Calculated properties

formula; symmetry; functional; remark; formation energy [eV per atom]
HfZr2Se3Te3; Cm; PET-OMat-S (machine-learned potential); doubtful: it includes the strain energy of another functional's geometry; -1.10
cubic VWNbRu; F-43m, #216; DFT-LDA; -; -0.08
tetragonal Zr2Sn; I4/mmm, #139; HSE; -; -0.50
trigonal ZrSn2S3Se3; P3m1, #156; DFT-LDA; -; -0.81
tetragonal Pt5AlGa; P4/mmm, #123; DFT-LDA; -; -0.54
orthorhombic Mg3Co2Cu; Cmmm, #65; PET-OMat-S (machine-learned potential); -; 0.10
rhombohedral SrTaN2; R-3m, #166; GGA-PBEsol; -; -1.19
Lu6AlGaN2; Fm-3m; rMS-RPBEl; doubtful: the cell isn't fully relaxed; -0.89
tetragonal TaPd6Zn; P4/mmm, #123; GGA-PBEsol; -; -0.50
tetragonal Fe4Pd5; I4/mmm, #139; MACE-MPA-0 (machine-learned potential); -; -0.06
trigonal WPt2SSe5; P3m1, #156; MS0; doubtful: it includes the strain energy of another functional's geometry; -0.28
In5Ga2Sb7; I-4m2; GGA-PBEsol; -; -0.07
monoclinic TaWMoP3; Cm, #8; DFT-LDA; doubtful: it includes the strain energy of another functional's geometry; -0.75
monoclinic Ca4Au4As3P; Cm, #8; GGA-PBEsol; -; -0.89
hexagonal Zr4C2SbP; P-6m2, #187; HSE; -; -1.11
tetragonal CsNbO3; P4mm, #99; GGA-PBEsol; -; -2.56
orthorhombic KRb3Cl4F4; Amm2, #38; PET-MAD-S 1.6 (machine-learned potential); -; -2.02
cubic MgTiCu2; Fm-3m, #225; r²SCAN; -; -0.09
trigonal InGaPBi; P3m1, #156; AM05; -; -0.06
tetragonal InAl3P2Sb2; P-4m2, #115; AM05; -; -0.19
Hf2InN; R3m; HSE; -; -1.06
tetragonal NaGaSe2; I-42d, #122; TM; -; -0.86
In5As2Sb3; Imm2; r²SCAN; -; -0.29
orthorhombic ordered Mo1.5W0.5N; Pmm2, #25; SevenNet-0 (machine-learned potential); -; -0.30